Simulation summary

When Pd₄Al₃Ge (No. 146) (start: PBEsol) is calculated with G0W0@PBEsol, the lifetime of electrons at 2 eV by G0W0 from PBEsol is 11.3 fs, the inelastic mean free path of electrons at 2 eV by G0W0 from PBEsol is 5.7 nm, the lifetime of holes at 2 eV by G0W0 from PBEsol is 12.7 fs, the inelastic mean free path of holes at 2 eV by G0W0 from PBEsol is 3.99 nm and the inelastic mean free path of electrons at 5 eV by G0W0 from PBEsol is 2.2 nm.